First-principles data

r2SCAN+rVV10 run on R-3c AlF3(01-12) with a P42/nmc ZrO2(100) overlayer finished: work of separation = 0.547 J/m², shortest distance across = 2.24 Å, interface dipole = 0.529 eV
r2SCAN+rVV10 run on Fd-3m C(100) with a Fm-3m AgCl(100) overlayer finished: work of separation = 1.64 J/m², shortest distance across = 1.81 Å
r2SCAN+rVV10 with HSE06 band edges run on Pm-3n Nb3Au(110) on R-3m NaInSe2(01-12) (remark: this method failed a lab check: a barrier's change between two metals on one substrate) finished: electron barrier = 0.0399 eV, hole barrier = 1.74 eV
r2SCAN+rVV10 run on Pnma Ir3Si4(100) with a P4/mmm MnIr(110) overlayer finished: work of separation = 4.41 J/m², shortest distance across = 2.32 Å, contact potential = 0.0428 eV
r2SCAN+rVV10 with HSE06 band edges run on P63/mmc ZrNi3(10-11)/F-43m BAs(110) interface (remark: this method failed a lab check: a barrier's change between two metals on one substrate) finished: electron barrier = 1.28 eV, hole barrier = 0.473 eV
r2SCAN+rVV10 with HSE06 band edges run on film of Rh(001) on rock salt-structured BaO(001) finished: electron barrier = 1.49 eV
r²SCAN run on LaVN3 [P1] finished: formation energy = -1.25 eV/atom
r2SCAN+rVV10 run on Pm-3m SrTiO3(100) with a Fm-3m YH2(110) overlayer (remark: this method failed a lab check: work of separation) finished: work of separation = 1.69 J/m²
r2SCAN+rVV10 run on Ibam Ba2ZnBi2(011) with a Fd-3m LaRh2(110) overlayer (remark: this method failed a lab check: work of separation) finished: work of separation = 1.81 J/m²
r2SCAN+rVV10 with HSE06 band edges run on GaSe/SiH heterobilayer (remark: this method failed a lab check: barrier for holes) finished: hole barrier from the lower sheet into the upper = 0.775 eV
r2SCAN+rVV10 run on Fm-3m Al(111) with a R-3m PdCoO2(0001) overlayer, fit 2 finished: work of separation = 5.28 J/m², shortest distance across = 2.29 Å, contact potential = 0.410 eV
r2SCAN+rVV10 run on P4/nmm SnO(001) on F-43m InP(100) finished: shortest distance across = 2.39 Å
r2SCAN+rVV10 with HSE06 band edges run on Pnma ScAlO3(100)/I4/mmm Ba2HfS4(001) heterojunction finished: valence offset (film less substrate) = -1.83 eV, conduction offset (film less substrate) = 3.09 eV
r²SCAN run on MgSc2O4 [Pnma, no. 62] finished: shear modulus = 62 GPa, Young's modulus = 165 GPa
r²SCAN run on CaLaGa3 [Cmcm] finished: density = 5.17 g/cm³, energy above competing phases = -1 meV/atom, cohesive energy = 3.61 eV/atom, states at Fermi level = 0.51 per eV per atom
r2SCAN+rVV10 with HSE06 band edges run on R-3m Bi2GeTe4(0001)/F-43m InP(111)A heterojunction, fit 2 finished: valence offset (film less substrate) = -0.539 eV, conduction offset (film less substrate) = -1.58 eV
r2SCAN+rVV10 run on P63/mmc MoS2(0001) with a P4/nmm LaSF(001) overlayer finished: work of separation = 0.297 J/m², shortest distance across = 3.43 Å, interface dipole = -0.0960 eV
r2SCAN+rVV10 with HSE06 band edges run on F-43m SiC(110)/F-43m ZrCoBi(110) heterojunction finished: valence offset (film less substrate) = -0.839 eV, conduction offset (film less substrate) = 0.0898 eV
r2SCAN+rVV10 run on P-6m2 TaN(10-10) on Cmmm Nb5B6(010), fit 2 finished: work of separation = 3.71 J/m², shortest distance across = 2.04 Å, contact potential = 1.45 eV
r2SCAN+rVV10 run on P63/mmc SrAgP(10-12) with a Pmn21 Te2SO7(110) overlayer finished: work of separation = 1.37 J/m², shortest distance across = 1.68 Å, interface dipole = 1.44 eV
r²SCAN run on YMnSi [Pnma] finished: net magnetic moment = 0.00 μB/atom
r2SCAN+rVV10 with HSE06 band edges run on P-4m2 InGaP2(100) [zincblende (110)] on Pnma SrSnO3(001) finished: valence offset (film less substrate) = 2.58 eV, conduction offset (film less substrate) = 0.789 eV
r2SCAN with HSE06 band edges run on GaSb(110)–YSb interface (remark: this method failed a lab check: a barrier's change between two contacts on one III–V crystal; this method failed a lab check: a barrier's change between two nitrides or other such compounds on Si or Ge) finished: electron barrier = 0.456 eV, hole barrier = 0.0810 eV
r2SCAN+rVV10 with HSE06 band edges run on P4/nmm LiOH(001)/Pm-3m SrTiO3(100) heterojunction finished: valence offset (film less substrate) = -1.88 eV, conduction offset (film less substrate) = 0.968 eV
r2SCAN+rVV10 with HSE06 band edges run on I41/amd YSi2(101) on I41/a ZrGeO4(103) (remark: this method failed a lab check: a barrier's change between two metals on one substrate) finished: electron barrier = 1.74 eV, hole barrier = 4.08 eV
a dielectric-dependent hybrid + SOC run on β-AlxIn1−xGaO3 (x = 0.75)/β-Al0.5In0.25Ga1.25O3 heterostructure on a (−201) β-Ga2O3 substrate (remark: this method failed a lab check: barrier for holes) finished: hole barrier from the first layer into the second = -0.103 eV
r2SCAN+rVV10 run on film of Rh(111) on rhombohedral perovskite-structured LaAlO3(10−10) (remark: this method failed a lab check: a work of adhesion's change between two substrates) finished: work of separation = 1.35 J/m², work of adhesion (at most twice the metal's surface energy) = 1.35 J/m², contact angle = 120 degrees
r2SCAN+rVV10 run on Cmcm La3TaO7(001) with a Fm-3m LaS(100) overlayer finished: shortest distance across = 2.32 Å, interface dipole = -0.386 eV
r2SCAN+rVV10 run on Fm-3m SrF2(111) with a P-3m1 SrZn2P2(0001) overlayer finished: work of separation = 0.910 J/m², shortest distance across = 2.13 Å, interface dipole = 1.43 eV
r2SCAN+rVV10 run on P21/m HfSe3(001) on C2/c VS4(010) finished: work of separation = 0.236 J/m², shortest distance across = 3.23 Å, interface dipole = 0.388 eV
r2SCAN+rVV10 run on Fm-3m Cu(111) with a Cmcm ScGe(010) overlayer, fit 4 finished: work of separation = 2.29 J/m², shortest distance across = 2.51 Å, contact potential = -2.18 eV
r2SCAN+rVV10 with HSE06 band edges run on Fm-3m BaS(100)/I41/amd ZrSiO4(110) heterojunction finished: valence offset (film less substrate) = 3.93 eV, conduction offset (film less substrate) = 0.509 eV